Crystal, System, Method, Remark, Result
the transition state of the gas-phase abstraction Ta((CH3)3CN)(N(CH3)2)3 + CH3 → Ta(CH3C(CH2)(CH3)N)(N(CH3)2)3 + CH4, doublet path, ωB97X-D3(BJ), -, interatomic distance R(C-H) of the cleaving bond 1.33 angstrom; Mayer bond order for the C-H bond being cleaved 0.52; length of the forming C–H bond 1.36 angstrom; Mayer bond order of the incipient C···H bond 0.54
Mg-doped rock-salt CaO (2 Mg replacing Ca in 16 formula units), "one quasi-random cell, stress-free, space group Fmmm", r2SCAN+rVV10, not checked against measurements, O contribution to the valence band maximum 0.98; proportion of the conduction band edge derived from calcium states 0.97
diamond (C), "vacancy–Be complex (v(C)–Be(C)), charge -2, spin 1, about C3v symmetry, nucleus: C with 4 C at 1.54 to 1.56 Å, 2.47 Å from the atom with the most spin, mean of 3 alike", r2SCAN on HSE06 geometries, -, ∫(ρ↑ − ρ↓) dV over the atom's Voronoi cell 0.026 electrons
ferroelectric orthorhombic HfO2, "Sc at the Hf position, net spin 1 μB at charge 0 and 0 μB at charge -1", DD-r2SCAN, the same atoms are lower as another defect; such values missed their lab check, "vertical emission energy for radiative electron capture at charge state 0 4.34 eV; vertical valence-band-to-defect transition energy, initial charge 0 2.53 eV"
Pt(MeCp)Me3 adsorbed on bare GaAs(110), "coverage 0.74 per nm², intact", r2SCAN+rVV10, "this method missed its lab check; partly dissociated, with a bond stretched by over 18%", "adsorption energy, negative when adsorption is favourable -1.06 eV"
rock salt MgO, "vacancy–B complex (v(O)–B(Mg)), charge +2, spin 1/2, about Cs symmetry, nucleus: B with 3 O at 1.40 Å and 3 Mg at 2.44 to 2.45 Å, part of the defect, 4.87 Å from the atom with the most spin", r2SCAN on HSE06 geometries, in a test radical the isotropic part was over 25% off the all-electron value, isotropic ¹¹B hyperfine coupling constant -1.09 MHz; dipolar hyperfine coupling T of ¹¹B (A∥ = a_iso + 2T) 0.67 MHz
a-In–Ga–Zn–O with cation ratio In:Ga:Zn = 2:1:3, "O atom (bonded to 1 Ga and 2 Zn; 1.79 Å from the defect) at interstitial H (charge -1; as a hydroxyl; nearest metals Zn at 2.4 Å, Ga at 2.4 Å, Zn at 2.4 Å, Zn at 2.7 Å and Ga at 3.1 Å)", LAK on r2SCAN geometries, "such values missed their lab check; a learned potential made the glass; it may ionize in a larger cell; metals trap two of the electrons, and in HSE06 such forms are almost never as stable as charge +1", ¹⁷O quadrupole coupling C_Q (eQV_zz/h) 3.01 MHz
antimony in place of an tungsten atom in amorphous W4N, mean over sites, DFT-r2SCAN, not checked against measurements; a learned potential made the glass, E_sub with μ_Sb and μ_W set to the bulk elements 1.18 eV
cubic BN, "Si–C complex (Si(B)–C(B)), charge 0, Cs symmetry, atom: the defect's Si, with 4 N and 1 C as neighbours", DFT-r2SCAN, -, "maximum eigenvalue of the atom's 3×3 on-site Hessian block (all other atoms frozen) 53.4 eV/Å²; intermediate principal value of the onsite force-constant tensor Φ_ii (all other atoms clamped) 51.8 eV/Å²; on-site IFC (softest axis, other atoms fixed) 37.2 eV/Å²"
O vacancy near the Al2O3/4H-SiC(0001) interface, "0.8 Å into the amorphous Al2O3 from interface 1, the Si face, (0001), of 4H-SiC against Al2O3, total charge +2, reaction: H in the O vacancy + H on a nearby anion → the vacancy + H2", HISS + transition-state theory with a kT/h prefactor, one path at one site in one model; not checked against measurements, base-10 logarithm of the zero-point-corrected forward rate in s⁻¹ at 125 °C 3.2; base-10 logarithm of the zero-point-corrected forward rate in s⁻¹ at 400 °C 7.4; log10 of the ZPE-corrected reverse rate constant in s⁻¹ at 125 °C 7.2; log10 of the ZPE-corrected reverse rate constant in s⁻¹ at 400 °C 9.8
the intermediate in the aqueous cleavage of the Ga-O bond of GaCl2(H2O)-OGa(OH)2(H2O) (a cluster model of Ga2O3) by H2O2 (keeping its O-O bond), "3 further explicit waters, etchant at 1 mol/L, a path on which the metal first binds the new group; at this point: with the bond whole and a new group other than water on the metal", B3LYP-D4/C-PCM, -, Ga–O(leaving group) distance 1.887 angstrom
"initially bare Mo(211), after adsorbing 8.3 S per nm²", 0.97 nm² cell, r2SCAN+rVV10, "a rebuilt layer, which a real surface needn't reach; r2SCAN+rVV10's magnetism here may be an artefact; this method missed its lab check on level shifts", vacuum level relative to the Fermi level 5.01 eV; work function change relative to the unmodified surface 0.81 eV
perovskite-type BaTiO3 containing 2 K on Ba sites and 2 Ta on Ti sites per 8 formula units, "one quasi-random cell, stress-free, space group Cm, pseudocubic axes a ≤ b ≤ c, single domain at 0 K and fixed strain", r2SCAN+rVV10 with PBEsol's Born charges and ε∞, "this method missed its lab check; the cell is polar, so this may be a frozen ferroelectric's response", average total (electronic + ionic) dielectric constant 59.9; zero-frequency relative permittivity along a 70.8; static dielectric constant along b 70.8; static dielectric tensor component ε_cc 38.3
a shorted capacitor of tetragonal (P4mm) BaTiO3 (001) between VN(001) electrodes, "16 cation planes thick, ending in TiO2 below and BaO above, rock-salt VN strained to fit the film, abrupt single-domain model, polarized away from the top interface", r2SCAN+rVV10, "not checked against measurements; carriers spilled into the film in r2SCAN+rVV10, so barriers and fields reflect a pinned band edge, not the interface", polarisation along the film normal at mid-thickness as a proportion of its bulk value 106 %
gaseous CF3CN, name: trifluoroacetonitrile, binary-encounter-Bethe (BEB) theory on G0W0 levels//ωB97X-D3(BJ), not checked against measurements, total electron impact ionisation cross-section at 15 eV 0.0761 Å²; total electron impact ionisation cross-section at 20 eV 1.04 Å²; total electron impact ionisation cross-section at 30 eV 3.33 Å²; total electron impact ionisation cross-section at 50 eV 6.02 Å²; total electron impact ionisation cross-section at 70 eV 7.14 Å²; total electron impact ionisation cross-section at 100 eV 7.63 Å²
zinc blende GaP, "O–N complex (O(P)–N(P)), charge -1, C1 symmetry, local vibrational mode: the 3rd highest of 5", DFT-r2SCAN, the cell may be too small, fractional contribution of the defect's nitrogen atom to the kinetic energy of the mode 0.91; kinetic energy fraction of the mode localized on a Ga neighbor at 2.05 Å from the defect N 0.02; displacement angle θ relative to ⟨110⟩ (defect N) 11 deg
"cleavage of the Si-C bond of SiF3-C2H5 by water in aqueous solution, with SiF3-C2H5 as a cluster model of a low-k film as made or after a plasma", "3 further explicit waters, in pure water, an alternative to the lowest path found, associative path", DLPNO-CCSD(T)/CBS//B3LYP-D4 plus ωB97M-V/SMD solvation, this method missed its lab check, "overall free-energy barrier ΔG‡ (25 °C, largest climb from the reactants or any earlier minimum) 161.8 kJ mol⁻¹"
polar orthorhombic (Pca21) HfO2 with Ba on 6.25% of the cation sites and compensating vacancies on 3.12% of the O sites, "(111) film at 0% biaxial strain, one quasi-random Hf30Ba2O62 cell", r2SCAN+rVV10, not checked against measurements, "mean static relative permittivity at constant strain 21.5; clamped out-of-plane dielectric constant of the film (static) 22.2; mean optical dielectric constant 4.69; static dielectric constant for E ∥ a (long axis), clamped cell 19.9; static relative permittivity ε_r along the b axis at constant strain 21.6; ε_33^S (static, polar axis c) 23.2"
HF2⁻-induced splitting of Si(OH)3-N(CH3)SiH3 (SiCN model cluster) at its Si–N bond under aqueous conditions, "3 further explicit waters, etchant at 1 mol/L, associative path", ωB97M-V/C-PCM//B3LYP-D4, this method missed its lab check; ωB97M-V's Si-N barriers are far below those from measured etch rates, "overall free-energy barrier ΔG‡ (25 °C, largest climb from the reactants or any earlier minimum) 56.6 kJ mol⁻¹; log10 k (Eyring, per bond, k in s⁻¹, 25 °C, 1 M etchant) 2.9"
Si(110) surface with each topmost Si atom bonded to one H atom, "etch step Br2(g) → Br (held as an anion, near the surface but with no covalent bond to it) + Br (on the site's own Si and its neighbour Si), with the surface's Si-Si (the named bond) parted (the first reaction of Br2 near the Si-Si chain bond of (*Si)(*SiH)SiBr2; once the site has reacted with 1 HBr), 1.25 nm² cell", r2SCAN+rVV10, -, TS bond distance of the Br–Br bond cleaved in the reaction 2.48 angstrom
a free-standing (001) film of 6 cation layers cut from polar orthorhombic (Pca21) Hf0.5Zr0.5O2, "polar axis c, Hf and Zr in alternate planes, at -3% biaxial strain, with 1 × (OH⁻ added on the positive face and H⁺ added on the negative face) per 25 Å² cell", one-shot HSE06 on r2SCAN+rVV10 orbitals and geometries, "not checked against measurements; rough, as the bare film leaves this phase", "total-energy change per pair of compensating surface charges, relative to the bare film, with H2O consumed (negative if favored) 0.211 eV"
diffusion of the pair of substitutional Al and a vacancy on Si sites in bulk tetragonal MoSi2, -, DFT-PBEsol, the same calculation in r2SCAN missed its lab check, E_m 0.62 eV
"Pca2₁ HfO2 with 18.8% Pr on cation sites, compensated by vacancies on 4.69% of O sites", "stress-free, one quasi-random Hf26Pr6O61 cell, single domain, axis 1 the long one and 3 along the polarization as counted from fluorite", DFT (LDA), not checked against measurements; the polar phase is strongly distorted, "piezoelectric charge coefficient (d33) -2.0 pm/V; piezoelectric charge coefficient (d31) -1.0 pm/V; piezoelectric charge coefficient (d32) -0.1 pm/V; piezoelectric charge coefficient (d15) 1.7 pm/V; piezoelectric charge coefficient (d24) 6.0 pm/V; effective thin-film piezoelectric constant d33,f, clamped in plane, along c -2.45 pm/V"
MoF6 adsorbed on bare wurtzite-phase ZnO(10-10), "coverage 0.75 per nm², intact", r2SCAN+rVV10, "at best metastable, as a reacted form is lower in r2SCAN+rVV10; a bond of the surface opens", shortest F-Zn bond length between adsorbate and surface 2.04 angstrom; shortest Mo-O bond length between adsorbate and surface 1.80 angstrom; maximum change in Mo–F bond length upon adsorption 0.234 angstrom